## loss of one H atom from adsorbed RhH(PF₃)₄ to the Rh(111) surface, leaving Rh(PF₃)₄* and H*, at an oxygen precoverage of 7.6 atoms per nm², 1.57 nm² cell
rev-vdW-DF2 results
remark: this method missed its lab check on clean surfaces' barriers; the layer has a lower arrangement that the search missed; the search may have missed a lower arrangement of the layer
apparent activation energy relative to the gas-phase reactant: 0.28 eV